## Mg3WN3(001) in Cmcm, t_film = 6.6 Å
PBEsol results
surface formation energy: 1.1 J/m²

## Hf5IrNi2 in Fmmm
r2SCAN results
a: 9.160 Å
length of lattice vector b: 9.160 Å
c-axis length: 13.80 Å

## Mg2Si2PAs3 in P1
PBEsol results
atomic volume: 23 Å3/atom

## Mg9In2Al in P4/mmm, Ca substituting for Mg (site 1 of 4), 1 in 36
r2SCAN+SOC results
remark: doubtful: it includes the strain energy of another functional's geometry
substitution energy: 0.0 eV

## Ba2TaAs3 in Cmcm, neutral Ba vacancy, cell size N_atoms = 24
PBEsol results
DOS within ~0.4 eV of E_F: 0.230 states/eV per atom

## TaW3S4Se4 in Pmm2, neutral Se vacancy (next to 3 W), cell size N_atoms = 24
rev-vdW-DF2 results
DOS within ~0.4 eV of E_F: 0.387 states/eV per atom

## Mg2NiAg(110) in P4/mmm, t_film = 6.5 Å
PET-OMat-S (machine-learned potential) results
surface formation energy: 1.0 J/m²

## PtCu3 in Pm-3m, Fe substituting for Pt, 25% Fe-doped
AM05 results
DOS within ~0.4 eV of E_F: 0.542 states/eV per atom
spin polarisation near the Fermi level: -42.53 %
net magnetic moment of the simulation cell (spin only): 3.189 Bohr magnetons
maximum atom-resolved spin moment: 2.835 Bohr magnetons

## Si2GeC2 in Cm
PBEsol results
atomic volume: 12 Å3/atom

## CsCl-type RhIn
LDA results
DOS within ~0.4 eV of E_F: 0.516 states/eV per atom

## Rb2NaHgF6(100) in I4/m, t_film = 9.2 Å
HSE06 results
remark: doubtful: it includes the strain energy of another functional's geometry
surface formation energy: 0.3 J/m²

## Fe3Ni in I4/mmm
SOGGA results
DOS within ~0.4 eV of E_F: 1.310 states/eV per atom
spin polarisation near the Fermi level: -12.09 %
maximum atom-resolved spin moment: 2.450 Bohr magnetons

## La2Pd3AuP4 in P-4m2, neutral antisite P on the Pd sublattice (4-fold site), cell size N_atoms = 40
vdW-DF3-opt2 results
DOS within ~0.4 eV of E_F: 0.374 states/eV per atom

## B3 zinc oxide, Ru substituting for Zn, on 1 of 16 sublattice sites
r2SCAN+rVV10 results
remark: doubtful: the moment doesn't fit the electron count, so bands are partly filled on this k-mesh
net magnetic moment of the simulation cell (spin only): 4.406 Bohr magnetons
maximum atom-resolved spin moment: 2.852 Bohr magnetons

## Ru2RhAl3(10-10) in P-3m1, t_film = 10.9 Å
r2SCAN results
surface formation energy: 2.8 J/m²

## WMo3N2 in P-4m2, neutral W vacancy, relative to the pure elements, supercell of 24 atoms
HSE06 results
remark: doubtful: it includes the strain energy of another functional's geometry
formation energy E_f: 1.0 eV